First-principles data

compound & space group & case & method & remark & VBM depth below vacuum [eV] \\
\hline
LiSn3BiTe5 & R3m & (11-20) surface, 8.8 Å film & HSE06 hybrid DFT & - & 4.82 \\
Pb2RuBiO6 & P21/c, monoclinic & (001) surface, 8.3-Å-thick slab & r2SCAN meta-GGA & not the ground state & 4.52 \\
Cd2Zn2S3Te & R3m, rhombohedral & (11-20) surface, 4.0-Å-thick slab & DFT (PBEsol) & - & 5.90 \\
LiCl (lithium chloride) & - & (110) film, roughly 12 Å in thickness, outermost Li sites occupied by Cu & N12-SX & - & 7.30 \\
Sn2S3 (ditin trisulfide) & - & neutral vacant Sn site (6-fold site) in a sheet, 30 atoms/cell & r2SCAN meta-GGA & doubtful & 6.00 \\
CaThI6 & C2/m, monoclinic & sheet, N = 3 layers & rVV10 & - & 6.44 \\
FeF2 & - & (001) film, about 10 Å thick & DFT (PBEsol) & not the ground state & 5.09 \\
MgCd3SeTe3 & P3m1 & (11-20) surface, 11.3 Å film & HSE06 hybrid DFT & - & 5.98 \\
Cd3SSeTe & P63mc, hexagonal & (10-10) surface, 3.8-Å-thick slab & HSE06 hybrid DFT & - & 5.70 \\
HgP2 & Pna21 & (100) surface, 14.7 Å film & r2SCAN meta-GGA & - & 4.94 \\
Al5As3Sb2 & R3m & (11-20) surface, 8.3 Å film & HISS+SOC & - & 5.70 \\
HgGa2Po4 & I-42m, tetragonal & (101) surface, 11.0-Å-thick slab & r2SCAN meta-GGA & - & 4.96 \\